formula  case  theory  remark  initial-state chemical shift of the Zn 1s binding energy from its mean in the defect-free film [eV]  initial-state Zn 1s core-level shift (CLS) from the same atom's binding energy in the pristine structure [eV]
melt-quenched amorphous InGaZnO<sub>4</sub> (quench rate 3 K/ps)  Zn atom (bonded to 4 O; 2.16 Å from the defect) at an O vacancy holding two H (charge 0; as two H on metals; the missing O was bonded to 2 In and 1 Zn; nearest metals In at 2.0 Å, In at 2.1 Å, Zn at 2.2 Å, Ga at 2.9 Å and Zn at 3.3 Å)  DFT (r2SCAN)  not checked against measurements; a learned potential made the glass; with the core hole its sign may differ  0.63  0.72